Computed values

* tetragonal Ru$_4$Ir$_4$Ni (I4/mmm): BEEF-vdW density of states within about 0.2 eV of the Fermi level 0.895 states/eV per atom
* cubic UAs(110) surface (Pm$\bar{3}$m), 12.2-Å-thick slab: r²SCAN+SOC density of states within about 0.2 eV of the Fermi level 0.876 states/eV per atom, largest spin moment on one atom 2.709 μB, largest orbital moment on one atom, in size 1.202 μB